{"compound": "MoP", "space_group": "P-6m2, hexagonal", "system": "freestanding 0.65-nm-thick (11-20)-oriented thin film, 4 atomic layers thick, [1-100] transport direction, T = 300 K", "method": "PBEsol + non-self-consistent spin-orbit coupling on rescaled r2SCAN geometries", "remark": "not checked against measurements", "G_ball/W [G₀/nm]": 3.15, "conductance per unit cross-section in the ballistic limit [×10¹⁵ S/m²]": 0.380, "Sharvin conductance per unit area relative to the bulk value": 0.613, "σ/σ_bulk in the constant relaxation time approximation with τ = τ_bulk": 0.227}
{"compound": "decomposition NH2* → NH* + H* over Ni-terminated δ-Ni2Si(100), indexed with b < a < c", "method": "optB88-vdW//rev-vdW-DF2", "remark": "not checked against measurements", "surface reaction energy ΔE, each adsorbate in its own cell [eV]": 0.63}
{"compound": "gaseous SiHF3", "system": "10 Pa in 100 Pa N2", "method": "unimolecular rate theory on PBE0-D3(BJ)", "remark": "the same calculation in ωB97M-V missed its lab check on main-group rates", "log₁₀ of the overall single-step unimolecular decomposition rate (s⁻¹) at 100 °C": -35.0, "log₁₀ of the overall single-step unimolecular decomposition rate (s⁻¹) at 200 °C": -24.6, "log₁₀ of the overall single-step unimolecular decomposition rate (s⁻¹) at 300 °C": -17.9, "log₁₀ of the overall single-step unimolecular decomposition rate (s⁻¹) at 400 °C": -13.2}
{"compound": "amorphous In-Ga-Zn-O (In:Ga:Zn = 5:1:6)", "system": "O atom (of a hydroxyl; neighbours Zn at 2.07 Å (which has 4 O), Zn at 2.11 Å (4 O), In at 2.23 Å (5 O); H at 0.992 Å; 0.99 Å from the defect) at interstitial H (charge -1; as a hydroxyl; nearest metals Zn at 2.1 Å, In at 2.4 Å, Zn at 2.5 Å, Zn at 2.6 Å and Zn at 2.9 Å)", "method": "r2SCAN meta-GGA", "remark": "such values missed their lab check; a learned potential made the glass; the structure isn't a minimum in HSE06; it may ionize in a larger cell; metals trap two of the electrons, and in HSE06 such forms are almost never as stable as charge +1; includes a lasting rearrangement of the glass", "C_Q(¹⁷O) [MHz]": -4.22, "asymmetry parameter η of the electric field gradient tensor": 0.46}
{"compound": "*CH2CHCHCH2O → *CH2CHCCH2O + *H over Ru(10-15)", "method": "RPBE//rev-vdW-DF2", "ETS − EIS, with the adsorbed reactant as initial state [eV]": 1.23}
{"compound": "NiSi (111) surface", "space_group": "Pnma, orthorhombic", "system": "outer planes as cut: Si/Si/Ni/Si at depths of 0.0/0.1/0.2/0.4 Å, axes: 5.2 × 3.4 × 5.6 Å", "method": "r2SCAN+rVV10//rev-vdW-DF2", "remark": "not checked against measurements", "surface energy (at mid-range chemical potentials) [J m⁻²]": 2.33}
{"compound": "AlSb", "system": "substitutional N impurity at the Sb site (NSb), electrically neutral", "method": "r2SCAN + T-matrix", "remark": "not checked against measurements", "ν_res for phonon scattering [THz]": 3.2}
{"compound": "dried a-SiO2 with strained, exposed Si atoms and 1.4 free OH groups per nm²", "system": "Zr atom (bonded to 4 Cl, and to O of the surface) of intact adsorbed ZrCl4, 0.69 nm⁻² coverage", "method": "PBEsol ΔSCF on r2SCAN+rVV10 geometries", "remark": "its lab check passed, but had no case like this; one small patch, and a learned potential made the glass; the surface is metastable, as it has a lower form; its calibration, in a metal, may not carry over; at best metastable, as a reacted form is lower; less sure for a transition metal in a compound", "Zr 3d5/2 binding energy (referenced to the vacuum level of the adsorbate-free surface, calibrated to one measured line) [eV]": 187.86}
{"compound": "S-doped GaN (P63mc, 2.08% of N sites substituted, 9.2×10²⁰ cm⁻³)", "system": "without spin-orbit coupling, periodic arrangement of neutral dopant atoms, undoped bulk r2SCAN cell dimensions", "method": "LAK on r2SCAN geometries", "remark": "the same calculation in HSE06 missed its lab check", "calculated energy gap change of the dopant-free host with an equal number of excess electrons in a homogeneous neutralizing background [eV]": -0.016, "upward shift of the absorption onset energy (pristine host, same electron density, uniform neutralising background) [eV]": 1.277, "optical effective mass of the undoped host with the same number of electrons added in a jellium background [m₀]": 0.419, "unscreened plasma frequency of the undoped host with the same number of electrons in a jellium background [eV]": 1.74}
{"compound": "protonolysis reaction AlH(CH3)2(g) + HCl(g) → AlH(CH3)Cl(g) + CH4(g)", "method": "PBE0-D3(BJ)//ωB97X-D3(BJ)", "molar reaction enthalpy ΔrH at T = 298 K [kJ mol⁻¹]": -168.5}
{"compound": "reaction RuH2(PF3)4(g) + Al(CH3)3(g) + 1/2 H2(g) → RuAl(s) + 4 PF3(g) + 3 CH4(g)", "method": "optB88-vdW//rev-vdW-DF2", "remark": "this method missed its lab check, putting depositions too far uphill", "ΔE_elec of reaction [eV]": -1.02, "ΔG at 200 °C with each gas at 1 bar [eV]": -3.92, "ΔG at 300 °C with each gas at 1 bar [eV]": -4.51, "ΔG at 400 °C with each gas at 1 bar [eV]": -5.09}
{"compound": "amorphous In-Ga-Zn oxide (In:Ga:Zn = 2:1:3)", "system": "13 non-hydroxyl O atoms (those within 4 Å of the defect) at interstitial H (charge -1; as a hydroxyl; nearest metals Zn at 2.5 Å, Zn at 2.6 Å, In at 2.7 Å, In at 2.9 Å and Zn at 2.9 Å)", "method": "r2SCAN meta-GGA", "remark": "not checked against measurements; a learned potential made the glass; it may ionize in a larger cell; metals trap two of the electrons, and in HSE06 such forms are almost never as stable as charge +1; without the cell's charged background, about 0.2 eV higher per unit of positive charge", "initial-state contribution to the mean oxygen 1s binding-energy shift from the same atoms in the absence of the defect [eV]": -0.12}
{"compound": "decomposition of *COH to *OH and *C on O-modified Rh(111) (O adatom coverage 6.0 nm⁻²)", "system": "surface cell area 1.01 nm²", "method": "optB88-vdW//rev-vdW-DF2", "remark": "the same calculation in rev-vdW-DF2 missed its lab check on clean surfaces' barriers", "ETS − EIS, with the adsorbed reactant as initial state [eV]": 1.94, "reverse activation barrier from the separately adsorbed products [eV]": 0.80, "change in apparent activation energy relative to the clean surface, both measured from the gas phase [eV]": 0.41}
{"compound": "gaseous ReI4⁺", "system": "triplet, cation of: rhenium tetraiodide", "method": "ωB97X-D3(BJ)", "charge on the Re atom from Hirshfeld population analysis (HPA) [e]": 0.23, "Hirshfeld charge per I atom [e]": 0.19, "Hirshfeld spin density on Re": 1.30, "Hirshfeld atomic spin population of each I": 0.17}
{"compound": "gas-phase reaction VI → V + I", "method": "a collision-limit estimate on ωB97M(2)//PBE0-D3(BJ)", "remark": "not checked against measurements; a ground state's spin is unsure", "log10(k∞,max/s⁻¹) at 200 °C": -17.1, "log10(k∞,max/s⁻¹) at 300 °C": -11.6, "log10(k∞,max/s⁻¹) at 400 °C": -7.7}
{"compound": "w-Al0.75Sc0.25N:La with La at 16.7% of cation sites", "system": "(0001) thin film, in-plane biaxial strain +2%, one Al28Sc12La8N48 quasirandom supercell, homogeneous ferroelectric switching along the path through the planar h-BN-like configuration", "method": "r2SCAN meta-GGA", "remark": "the same calculation in r2SCAN+rVV10 missed its lab check; real films switch at far lower fields", "intrinsic coercive field for forward switching, from the steepest slope of the energy path [MV/cm]": 21.4, "homogeneous-switching coercive field from the path's steepest slope, backward [MV/cm]": 22.8}
{"compound": "polar orthorhombic (Pca21) HfO2 with Ba on 3.12% of the cation sites and compensating vacancies on 1.56% of the O sites", "system": "(111) film at -3% biaxial strain, one quasi-random Hf31BaO63 cell, uniform polarization reversal with oxygen crossing the cation planes, through Pbcm", "method": "r2SCAN+rVV10", "remark": "not checked against measurements", "energy barrier to polarisation reversal, ΔEb [meV per formula unit]": 123.6, "total energy change on polarization reversal with the dopant configuration frozen [meV per formula unit]": -9.6, "Psp (half the switching charge along c) [μC/cm2]": 61.5, "out-of-plane Ps [μC/cm2]": 37.0}
{"compound": "gas-phase reaction InCl2Br → InCl2 + Br", "method": "a collision-limit estimate on CCSD(T)//PBE0-D3(BJ)", "remark": "not checked against measurements", "log10(k∞,max/s⁻¹) at 200 °C": -17.5, "log10(k∞,max/s⁻¹) at 300 °C": -11.5, "log10(k∞,max/s⁻¹) at 400 °C": -7.3}
{"compound": "Cu(100) with a terrace Br coverage of 1.0 nm⁻²", "system": "etch step *Cu + *Br → CuBr(g) (the Cu is an adatom, and takes Br from the terrace), 1.01 nm² surface cell", "method": "transition-state theory on rev-vdW-DF2//r2SCAN+rVV10", "remark": "not checked against measurements; the products lie above the transition state", "log10 of the rate constant for crossing the barrier (in s⁻¹) at 25 °C": 9.7, "log10 of the rate constant for crossing the barrier (in s⁻¹) at 250 °C": 10.8, "log10 of the rate constant for crossing the barrier (in s⁻¹) at 600 °C": 11.3}
{"compound": "the gas-phase dissociation C2F3Cl → C2F3 + Cl", "system": "parent molecule: chlorotrifluoroethylene", "method": "B2GP-PLYP-D3(BJ)//ωB97X-D3(BJ)", "remark": "not checked against measurements", "dissociation energy at 0 K [eV]": 4.10}
{"compound": "dissociative attachment process e + GaHF2 → F + GaHF⁻ in the gas phase", "method": "CCSD(T)//ωB97X-D3(BJ)", "remark": "not checked against measurements", "thermodynamic threshold (T = 0 K) [eV]": 3.81}
{"compound": "hydrogen interstitial (H_i) in low-density amorphous InGaZnO4, density 4.75 g/cc", "system": "model 4 (168 atoms/cell)", "method": "r2SCAN + transition-state theory", "remark": "a learned potential made the glass; the activation energy is too high, to judge by measurements", "activation energy for defect diffusion (charge +1, 100–400 °C) [eV]": 1.28, "log D0 (base 10, D0 in cm²/s) from the Arrhenius relation D = D0 exp(-Ea/kT), q = +1, 100 to 400 °C": -1.6}
{"compound": "Si0.5Ge0.5(100)-(2×1):H with one H per dimer atom", "system": "surface Si atom (bonded to 2 Si and Ge, and to O of the adsorbate; 1.0 Å below the adsorbate-free surface's top heavy atom) beside reacted MoO2Cl2 (split into Cl2HMoO (with H from the slab, on Ge) and O (on Si)), 0.82 nm⁻² coverage", "method": "r2SCAN on r2SCAN+rVV10 geometries", "remark": "one random arrangement of the alloy; other products may be lower", "Si Bader charge (ground state) [e]": 0.96, "atoms-in-molecules (AIM) charge on Si with the core vacancy present and its charge counted [e]": -0.07}
{"compound": "(31-44) twin boundary in hcp hafnium", "method": "GGA-PBEsol", "remark": "the same calculation in r2SCAN missed its lab check; may depend on the cell's size", "grain boundary formation energy [J m⁻²]": 0.919}